Calculated properties

Calculations on InTe [P-6m2] (on the lattice of InSe) with PET-MAD-S 1.6+D3(BJ) (machine-learned potential) yield a lowest q = 0 optical phonon frequency ν_opt (minus sign if imaginary) of 20.85 cm⁻¹.
In the lab, BP (F-43m) shows a bulk modulus of 175 GPa (polycrystal, 298 K). With rVV10, we obtain for BP [R3m] an incompressibility of 68 GPa.
As measured, Ge2 Ta1 (C40, P6222) at ambient pressure has a band gap of 0 eV (a metal, no gap). Calculations on Ge2 Ta1 [I4/mmm, #139] (P = 3 GPa) with PW91 yield a calculated bandgap of 0.0 eV.
With hybrid DFT (HSE06), we obtain for Ag1 La1 O1 S1 [I-4m2, #119] (cell parameters taken from ErAgOS) a calculated smallest direct gap of 2.026 eV.
With DFT (PBE), we obtain for KLi2AuO2 [P1] a crystal density of 4.878 g/cm³, an average nearest-neighbour interatomic distance of 2.048 Å, a cell parameter a of 5.755 Å, a lattice parameter b of 5.818 Å and a unit-cell edge length c of 6.325 Å.
With PET-OMat-S (machine-learned potential), we obtain for Cd4 S2 Se1 Te1 [P3m1, #156] an incompressibility of 45 GPa.
With DFT-LDA, we obtain for Cr1 Mo6 N8 W1 [Pm, #6] ((001)-plane biaxial strain: -1%) a V/N of 9 Å^3/atom.
Calculations on alpha-LiFeO2-type LiInO2 (-3.6% biaxial strain in (001), no Poisson relaxation) with PET-MAD-S 1.6 (machine-learned potential) yield a lowest q = 0 optical phonon frequency ν_opt (minus sign if imaginary) of 115.8 cm⁻¹.
With MACE-MPA-0 (machine-learned potential), we obtain for Al2 As5 B3 [R3m, #160] a modulus of rigidity (Hill average) of 34.60 GPa and an aggregate Young's modulus Y (VRH) of 90.03 GPa.
Calculations on As1 B4 Ga2 N5 [P3m1, #156] (P = 0.5 GPa) with PBE+D3(BJ) yield a density of states within about 0.4 eV of the Fermi energy of 0.186 states/eV per atom.
Calculations on Hf1 S1 Se3 Zr1 [P3m1, #156] ((0001)-plane biaxial strain: +1.5%) with PET-OMAD-S+D3(BJ) (machine-learned potential) (remark: without LO-TO splitting) yield a highest phonon wavenumber at q = 0 (without LO–TO splitting) of 317 cm⁻¹.
With DFT (PBE), we obtain for C6 Hf1 Ta5 [P-3m1, #164] an E_f of -0.7 eV per atom.
With hybrid DFT (HSE06), we obtain for Al1 B2 N3 [P3m1, #156] a calculated smallest direct gap of 5.630 eV.
Calculations on Cr1 Mo1 O6 Sr2 [P4/mmm, #123] ((001)-plane biaxial strain: +1%) with DFT-LDA (remark: not the ground state) yield a magnetization M of 0.2 μB per atom.
With PET-OMat-S (machine-learned potential), we obtain for Al1 Ge1 La1 [I4_1md, #109] an E_f of -0.7 eV per atom.
Calculations on Ag1 Cu1 O1 [Cmme, #67] (+3.6% strain applied along the [001] axis) with DFT-LDA (remark: doubtful: it relaxed to a cell whose proportions differ from the given one's by over 8%) yield a calculated bandgap of 0.2 eV.